[r2SCAN+rVV10] aminated monoclinic HfO2(001) (bridging NH2: 3.8 nm⁻², bridging OH: 3.8 nm⁻²), surface O atom (bonded to 2 Hf; accepting an H bond from N; 0.9 Å below the adsorbate-free surface's top heavy atom) beside reacted Sn(NMe2)4 (turned into C8H25N4Sn (with H from the slab, on Hf and N)), coverage 0.95 per nm² (remark: the surface is metastable, as it has a lower form; other products may be lower): shortest O–Hf bond length = 1.98 Å, longest O–Hf bond length = 2.08 Å, acceptor···H separation in the H bond accepted from N–H = 1.75 Å